Simulation summary

Compound  Symmetry  Case  Method  Result
TaTi2Si3C6  P3m1  -  r²SCAN+rVV10  optical reflectivity at a wavelength of 589 nm 35.81 %; refractive index n (λ = 589 nm) 3.804; optical constant k at λ = 589 nm 0.792; refractive index n (λ = 193 nm) 1.836; optical constant k at λ = 193 nm 1.880
alpha-TiPt  -  +3% uniaxial strain along [010]  DFT-PBEsol  optical reflectivity at a wavelength of 589 nm 49.60 %; refractive index n (λ = 589 nm) 3.377; optical constant k at λ = 589 nm 2.764; refractive index n (λ = 193 nm) 1.444; optical constant k at λ = 193 nm 2.521
rhombohedral Ta₂RuCo₃  R3̄m  -  DFT-r2SCAN  optical reflectivity at a wavelength of 589 nm 65.55 %; refractive index n (λ = 589 nm) 2.926; optical constant k at λ = 589 nm 4.308; refractive index n (λ = 193 nm) 1.316; optical constant k at λ = 193 nm 2.420
hexagonal Pd₃C  P6₃22  -  DFT-r2SCAN  optical reflectivity at a wavelength of 589 nm 50.75 %; optical constant k at λ = 589 nm 2.848; optical constant k at λ = 193 nm 1.758